Calculated properties

MnPtSe4 (space group C2/m) by r²SCAN+rVV10 -> mean distance from Se to its 3 nearest neighbours 2.510 Å
Ge4SeSTe2 (space group Pm, monoclinic), 2 + 2 superlattice by r²SCAN+rVV10 -> mean distance from Se to its 3 nearest neighbours 2.580 Å, mean distance from S to its 3 nearest neighbours 2.479 Å